{"compound": "tetragonal ThZrBi (107) surface", "space_group": "I4/mmm, No. 139", "method": "DFT (PBEsol)", "γ_surf [J/m²]": 1.2}
{"compound": "rhombohedral ScTi2B6 (11-23) surface", "space_group": "R-3m, No. 166", "method": "r2SCAN meta-GGA", "γ_surf [J/m²]": 3.0}
{"compound": "cubic silver metaantimonate (111) surface", "space_group": "F-43m, No. 216", "method": "r2SCAN meta-GGA", "remark": "may be polar", "γ_surf [J/m²]": 1.2}
{"compound": "cubic BaSrMgWO6 (210) surface", "space_group": "F-43m, No. 216", "method": "r2SCAN meta-GGA", "γ_surf [J/m²]": 1.3}
{"compound": "orthorhombic Pt3Si (010) surface", "space_group": "Cmcm, No. 63", "method": "r2SCAN meta-GGA", "γ_surf [J/m²]": 1.7}
{"compound": "monoclinic rubidium tetrachloroaurate(III)", "space_group": "C2/c, No. 15", "system": "(11-3) facet", "method": "r2SCAN+rVV10", "γ_surf [J/m²]": 0.2}
{"compound": "CaLaScHfO6", "space_group": "Pc", "system": "(112) surface", "method": "r2SCAN meta-GGA", "γ_surf [J/m²]": 1.4}
{"compound": "Ni20Pt4Ge22BAs", "space_group": "P1", "system": "(10-1) surface, no spin", "method": "r2SCAN meta-GGA", "γ_surf [J/m²]": 1.4}
{"compound": "orthorhombic Y5Ag2Sb2 (201) surface", "space_group": "Cmce, No. 64", "method": "r2SCAN+rVV10", "γ_surf [J/m²]": 1.2}
{"compound": "tetragonal CsCaAs (001) surface", "space_group": "P4/nmm, No. 129", "method": "r2SCAN+rVV10", "γ_surf [J/m²]": 0.2}
{"compound": "Pb16HgZr15O48", "space_group": "R3", "system": "(10-11) surface", "method": "r2SCAN meta-GGA", "γ_surf [J/m²]": 1.1}
{"compound": "tetragonal BeGaSiBN4 (103) surface", "space_group": "I-4, No. 82", "method": "r2SCAN meta-GGA", "remark": "may be polar", "γ_surf [J/m²]": 2.9}
{"compound": "triclinic ZrGe8Si3Se24 (100) surface", "space_group": "P1, No. 1", "method": "r2SCAN+rVV10", "remark": "perhaps lowered by a distortion", "γ_surf [J/m²]": 0.6}
{"compound": "orthorhombic Mo3GaSi5 (001) surface", "space_group": "Pnma, No. 62", "method": "r2SCAN meta-GGA", "γ_surf [J/m²]": 2.1}
{"compound": "monoclinic europium(II) metaborate (010) surface", "space_group": "C2/c, No. 15", "method": "r2SCAN meta-GGA", "γ_surf [J/m²]": 0.7}
{"compound": "tetragonal Mg3In2Sn3As8 (101) surface", "space_group": "P-42m, No. 111", "method": "r2SCAN+rVV10", "remark": "may be polar", "γ_surf [J/m²]": 0.8}
{"compound": "triclinic Sc17Ti4Ta4C21 (010) surface", "space_group": "P-1, No. 2", "method": "r2SCAN meta-GGA", "γ_surf [J/m²]": 2.0}
{"compound": "rhombohedral Nb3ReOs (10-14) surface", "space_group": "R-3m, No. 166", "method": "r2SCAN meta-GGA", "γ_surf [J/m²]": 3.1}
{"compound": "tetragonal Y2AlThN4H (100) surface", "space_group": "I4/mcm, No. 140", "method": "r2SCAN meta-GGA", "γ_surf [J/m²]": 1.7}
{"compound": "rhombohedral ordered Cd2Ta0.5Nb1.5O7 (10-11) surface", "space_group": "R-3m, No. 166", "method": "r2SCAN meta-GGA", "remark": "may be polar", "γ_surf [J/m²]": 1.8}
{"compound": "CuZn2NiS4", "space_group": "I-42m", "system": "(110) surface", "method": "r2SCAN meta-GGA", "γ_surf [J/m²]": 0.6}
{"compound": "tetragonal Ba2O(O2)", "space_group": "P4/nmm, No. 129", "system": "(110) facet", "method": "r2SCAN meta-GGA", "γ_surf [J/m²]": 0.5}
{"compound": "orthorhombic ZrSn2N4 (001) surface", "space_group": "Imma, No. 74", "method": "r2SCAN+rVV10", "γ_surf [J/m²]": 1.8}
{"compound": "tetragonal ordered Sc2AgGa0.5Al0.5 (201) surface", "space_group": "P4/mmm, No. 123", "method": "r2SCAN meta-GGA", "γ_surf [J/m²]": 1.4}
{"compound": "hexagonal ReIr (10-10) surface", "space_group": "P-6m2, No. 187", "method": "r2SCAN meta-GGA", "γ_surf [J/m²]": 3.3}
{"compound": "trigonal Mg4Hg2O3 (0001) surface", "space_group": "P-3m1, No. 164", "method": "r2SCAN meta-GGA", "γ_surf [J/m²]": 0.6}
{"compound": "cubic LiSm4Ni (100) surface", "space_group": "F-43m, No. 216", "system": "non-spin-polarized", "method": "r2SCAN meta-GGA", "γ_surf [J/m²]": 1.0}
{"compound": "Na2Ba9Sn3O4", "space_group": "Cmmm", "system": "(021) surface", "method": "r2SCAN+rVV10", "γ_surf [J/m²]": 0.6}
{"compound": "Sr2RuSi", "space_group": "R3m", "system": "(0001) surface", "method": "r2SCAN+rVV10", "γ_surf [J/m²]": 0.5}
{"compound": "orthorhombic Fe2GaB2 (010) surface", "space_group": "Cmmm, No. 65", "method": "r2SCAN meta-GGA", "γ_surf [J/m²]": 1.7}
{"compound": "cubic Co3GaB (210) surface", "space_group": "Pm-3m, No. 221", "method": "r2SCAN meta-GGA", "γ_surf [J/m²]": 1.7}
{"compound": "orthorhombic Lu2Mg2Ga2HfGeO12 (001) surface", "space_group": "Ibca, No. 73", "method": "r2SCAN meta-GGA", "γ_surf [J/m²]": 1.5}